Calculations on Te substituting for Br (4-fold site) in CsBr3 in Pnma (1 in 24) with HSE06 hybrid DFT (remark: doubtful: the cells may differ in a second way, such as a distortion that only some of them made, so their differences needn't come from the stated change) yield an average of the 2 shortest interatomic distances from the doping site of 2.641 angstrom.
Calculations on the Si_O defect (site 1 of 2) in hexagonal tungstia in No. 191 (with 11.1% silicon) with DFT (PBEsol) (remark: doubtful) yield an average of the 2 shortest interatomic distances from the doping site of 1.767 angstrom.
With r2SCAN meta-GGA, we obtain for the W_Zr defect in intermetallic Sc₃Zr₃FeBi₂ in No. 189 (with 11.1% tungsten) (remark: doubtful: the cells may differ in a second way, such as a distortion that only some of them made, so their differences needn't come from the stated change) an average of the 2 shortest interatomic distances from the doping site of 2.322 angstrom.
With r2SCAN meta-GGA, we obtain for the Fe_Cu defect in delafossite copper aluminum dioxide in No. 166 (with 25% iron) (remark: doubtful: the run may have ended in a false, metastable or unconverged electronic or spin state) an average of the 2 shortest interatomic distances from the doping site of 1.871 angstrom.
With HSE06 hybrid DFT, we obtain for the P_O defect (site 1 of 2) in calcium copper oxide CaCu₂O₄ in No. 53 (sublattice concentration 1/16) an average of the 2 shortest interatomic distances from the doping site of 1.508 angstrom and a volume change per atom of 2.741 %.
With r2SCAN meta-GGA, we obtain for the Te_Mg defect in magnesium dicarbide (MgC₂) in No. 136 (with 25% tellurium) (remark: doubtful) an average of the 2 shortest interatomic distances from the doping site of 2.221 angstrom.
With r2SCAN+rVV10, we obtain for Zr substituting for Ti in TiClI2 in Ama2 (1 in 8) an average of the 2 shortest interatomic distances from the doping site of 2.547 angstrom.
With r2SCAN+D3(BJ), we obtain for the Se_I defect (next to 2 I) in SbI₃Cl₈ in No. 2 (with 16.7% selenium) an average of the 2 shortest interatomic distances from the doping site of 2.483 angstrom and a volume change per atom of 0.630 %.
With r2SCAN meta-GGA, we obtain for the Nb_Zr defect in zirconium indium carbide Zr₃InC in No. 221 (with 16.7% niobium) an average of the 2 shortest interatomic distances from the doping site of 2.144 angstrom and a volume change per atom of -2.394 %.
With r2SCAN meta-GGA, we obtain for the Pb_Au defect in radium gold indium oxide Ra₂AuInO₄ in No. 123 (sublattice concentration 1/4) (remark: doubtful: the cell's symmetry or starting geometry may have kept it from a lower structure) an average of the 2 shortest interatomic distances from the doping site of 2.254 angstrom.
With r2SCAN meta-GGA, we obtain for the Cl_Te defect in potassium platinum telluride K₂PtTe₂ in No. 12 (sublattice concentration 1/14) (remark: doubtful: the result may have an error that comes from the set-up or the analysis) an average of the 2 shortest interatomic distances from the doping site of 2.893 angstrom.
With r2SCAN meta-GGA, we obtain for the Nb_Ti defect in intermetallic TiV₂Sn in No. 131 (with 25% niobium) (remark: doubtful: the cells may differ in a second way, such as a distortion that only some of them made, so their differences needn't come from the stated change) an average of the 2 shortest interatomic distances from the doping site of 2.415 angstrom.
With HSE06+D3, we obtain for Se substituting for O in HgO in P3221 (1 in 12) an average of the 2 shortest interatomic distances from the doping site of 2.418 angstrom and a volume change per atom of 8.228 %.
With HSE06 hybrid DFT, we obtain for the Si_O defect (5-fold site) in 6H-Ta₂Ba₄O₉ in No. 176 (sublattice concentration 1/18) an average of the 2 shortest interatomic distances from the doping site of 2.260 angstrom and a volume change per atom of 1.189 %.
Calculations on the Be_Se defect in elemental selenium (Se) in No. 152 (with 11.1% beryllium) with rev-vdW-DF2 yield an average of the 2 shortest interatomic distances from the doping site of 2.222 angstrom and a volume change per atom of -4.121 %.
Calculations on Te substituting for In in In2Si2O7 in Fd-3m (1 in 8) with r2SCAN meta-GGA (remark: doubtful: the cells may differ in a second way, such as a distortion that only some of them made, so their differences needn't come from the stated change) yield an average of the 2 shortest interatomic distances from the doping site of 2.059 angstrom.